compound; symmetry; case; method; calculated direct band gap [eV]
GeC2N4; Pn-3m; fixed SiC2N4 cell; HSE06; 5.641